At the HSE06 hybrid DFT level, FeTi2O5 (space group Cmcm) shows a net magnetic moment of 0.00 μB per atom.